First-principles data

At the r2SCAN+U level, α-Fe2O(PO4) shows a density of 4.13 g/cm³ and an energy above competing phases of 1 meV/atom. In the lab, it shows a density of 4.039 g/cm³ (α, single crystal).